Formula & Symmetry & Functional & Result \\
\hline
MnRhZn2 & I4/mmm & r2SCAN+SOC & magnetic anisotropy constant -0.15 MJ/m³; magnetic anisotropy energy -0.051 meV per magnetic atom \\
BaSi7P10 & P1 & r²SCAN & rms displacement at 298 K (Ba, a) 0.122 Å; rms displacement at 298 K (Ba, b) 0.117 Å; rms displacement at 298 K (Ba, c) 0.124 Å; rms displacement at 298 K (Si, a) 0.080 Å; rms displacement at 298 K (Si, b) 0.081 Å; rms displacement at 298 K (Si, c) 0.082 Å \\
Ca2Co5C4 & Fmmm & r2SCAN+SOC & magnetic anisotropy constant 0.25 MJ/m³; magnetic anisotropy energy 0.037 meV per magnetic atom \\
Y3IrPd2Al3 & P-62m & r²SCAN & field gradient Vzz (Ir) -21.4 ×10²¹ V/m²; field gradient's asymmetry (Ir) 0.00; quadrupole coupling size (Ir) 422 MHz; highest NQR line (Ir) 211 MHz \\